DFT results

DFT (LDA) run on tetragonal (P42/nmc) HfO2 with Gd on 12.5% of the cation sites and compensating vacancies on 3.12% of the O sites, stress-free, one quasi-random Hf28Gd4O62 cell (remark: not checked against measurements; the tetragonal cell is distorted, and is tetragonal only on average; the cell is held, and may deform if free) finished: mean optical dielectric constant = 5.08
DD-PBE0 on HSE06 geometries run on 4H-silicon carbide, complex of interstitial hydrogen and oxygen at the carbon position, 4H polytype, charge 0, spin 1/2, on the quasi-cubic site of C, about C1 symmetry, nucleus: Si with 4 C at 1.88 to 1.89 Å, 3.05 Å from the atom with the most spin (remark: this charge is never the stable one; rough, as it's sensitive to the k-mesh; the isotropic part lacks core polarization) finished: Fermi-contact hyperfine coupling a for silicon-29 = -32.9 MHz, axial component b of the ²⁹Si hyperfine tensor (A∥ = a + 2b) = -0.68 MHz
scalar-relativistic r2SCAN run on Mo–Ta pair (neutral atoms, isolated), state: lowest found, ratio: interaction energy / unscreened nuclear repulsion energy (remark: not checked against measurements; lacks spin-orbit coupling, which matters here) finished: screening function at an interatomic distance of 1.1 Å = 0.00312, screening function at an interatomic distance of 1.2 Å = 0.00200, screening function at an interatomic distance of 1.3 Å = 0.00124, screening function at an interatomic distance of 1.4 Å = 0.000723, screening function at an interatomic distance of 1.5 Å = 0.000375, screening function at an interatomic distance of 1.6 Å = 0.000152
transition-state theory on HSE06-D3(BJ)//r2SCAN+rVV10 run on amorphous Al2O3 with 7.2 OH per nm², reaction O-H* + MoCl5 → O-MoCl4* + HCl at a full inhibitor layer of ethanethiol (bound by EtSH + OH* → C2H5S* + H2O; 4.5 per nm²), 1.11 nm² cell, gas at 10 Pa (remark: not checked against measurements; an unconfirmed saddle; one patch of a glass that a learned potential made; the slab has a lower form; with estimated vibrations) finished: log10 of the surface reaction rate constant relative to the adsorbed state, k in s⁻¹, T = 400 °C = -3.0
r2SCAN+rVV10 run on bare β-Si3N4(0001), etch step CHF3(g) → CHF (on 1 N) + 2 F (each on 1 Si), with the surface's Si-N parted (CHF3 breaking its C-F bond), 1.50 nm² cell (remark: not checked against measurements; the surface is metastable, as it has a lower form) finished: kinetic barrier from the starting point of the reaction pathway = 0.17 eV, relative TS energy (separated reactants = 0) = -0.78 eV, reverse barrier height = 4.82 eV
RPBE//r2SCAN+rVV10 run on mono-I-terminated Si(100)-(2×1) (one I bonded to each dimer atom), etch step (*Si)2(*SiI)SiI + HI(g) → (*Si)2SiI2 + *SiHI (HI breaking the Si-Si dimer bond), 1.18 nm² slab cell (remark: not checked against measurements; includes the strain of a crowded layer) finished: E_ads of the reactant prior to reaction (more negative = stronger binding) = 0.04 eV, ΔE from the separated reactants to the product = 2.53 eV
transition-state theory on r2SCAN+rVV10 run on bare TiN(100) slab, reaction Ru(chd)(CO)3 → C9H7O3Ru* + H* (by C-H scission, on the surface's metal atoms; Ru(chd)(CO)3 = tricarbonyl(1,3-cyclohexadiene)ruthenium) at a full inhibitor layer of bis(dimethylamino)dimethylsilane (bound by SiMe2(NMe2)2 → SiC4H12N* + C2H6N*; 1.1 per nm²), less one molecule per cell,, at a gas pressure of 10 Pa, in a 1.78 nm² simulation cell (remark: not checked against measurements; no saddle was found; the products lie above the transition state; with estimated vibrations) finished: base-10 logarithm of the reactive sticking coefficient, 250 °C = -1.9
transition-state theory on ωB97M-V//r2SCAN+rVV10 run on amorphous SiO2 with 4.1×10¹⁴ OH/cm², reaction O-[C3H9Si]* + MoO2Br2 → O-MoOBr2(O[C3H9Si])* at a full inhibitor layer of (dimethylamino)trimethylsilane (bound by SiMe3(NMe2) + H* → SiC3H9* + C2H7N; 2.8 per nm²), at a gas pressure of 10 Pa, in a 1.45 nm² simulation cell (remark: not checked against measurements; one patch of a glass that a learned potential made; the slab has a lower form; with estimated vibrations) finished: log10 of the surface reaction rate constant relative to the adsorbed state, k in s⁻¹, T = 400 °C = 0.6
ωB97M-V//ωB97X-D3(BJ) run on SiHCl3 + AlCl3 → SiCl4 + AlHCl2 (gas-phase ligand exchange) (remark: not checked against measurements) finished: reaction enthalpy ΔHr (298 K) = 56.2 kJ mol⁻¹, reaction Gibbs free energy (T = 100 °C, p = 1 bar) = 59.0 kJ mol⁻¹, reaction Gibbs free energy (T = 200 °C, p = 1 bar) = 59.6 kJ mol⁻¹, reaction Gibbs free energy (T = 300 °C, p = 1 bar) = 60.1 kJ mol⁻¹, reaction Gibbs free energy (T = 400 °C, p = 1 bar) = 60.6 kJ mol⁻¹
PBEsol ΔSCF on r2SCAN+rVV10 geometries run on clean Ru(0001), N atom (in C4H12N2Ti; bonded to 2 C and Ti) of the adsorbed product of the step Ti(NMe2)3* → Ti(NMe2)2* + NMe2* (earlier: Ti(NMe2)4 dissociates at its bond to NMe2), surface concentration Γ = 0.99 nm⁻² (remark: its lab check passed, but had no case like this; the product may have lower forms; the hole is probably overscreened in this small cell) finished: Fermi-referenced N 1s XPS binding energy calibrated to a single measured peak = 397.88 eV
r2SCAN+rVV10 run on 5-layer stack of MoS2 in AbA BcB CaC AcA CbC stacking, stacking notation starts at the bottom, capitals mark anions (remark: not checked against measurements) finished: mean on-site electrostatic potential of layer 2 with respect to that of layer 1 (layers labeled from the bottom) = -47.1 mV, transferred electron density Δn from layer 1 (lower) to layer 2 (upper) = 1.69 ×10¹² cm⁻², mean on-site electrostatic potential of layer 3 with respect to that of layer 2 (layers labeled from the bottom) = -56.5 mV, transferred electron density Δn from layer 2 (lower) to layer 3 (upper) = 1.78 ×10¹² cm⁻², mean on-site electrostatic potential of layer 4 with respect to that of layer 3 (layers labeled from the bottom) = -1.3 mV, transferred electron density Δn from layer 3 (lower) to layer 4 (upper) = -0.05 ×10¹² cm⁻²
LDA on r2SCAN+rVV10 geometries run on polar o-phase (Pca21) ZrO2 (111) film with 5 layers of metal ions and vacuum on both sides, polar c axis, NH2⁻ groups added to the positive face and H⁺ ions to the negative face, 1 of each per 46 Å² surface cell (remark: not checked against measurements; sensitive to the arrangement of H) finished: vacuum level difference between the polar faces (positive minus negative) = 0.01 eV